Task: estimate the DD-PBE0 on HSE06 geometries result for a W substitutional on Hf complexed with an interstitial H atom (W_Hf–H_i) in monoclinic hafnium dioxide (space group P21/c) (charge +1, spin 1, about C1 symmetry, nucleus: Hf with 7 O at 2.04 to 2.25 Å, 3.36 Å from the atom with the most spin, the lower in isotropic coupling's size of 2 such) (remark: hardly checked against measurements for such a metal; the isotropic part lacks core polarization).
Answer: isotropic ¹⁷⁷Hf hyperfine coupling a 6.80 MHz and axial ¹⁷⁷Hf hyperfine coupling b (A∥ = a + 2b) 0.27 MHz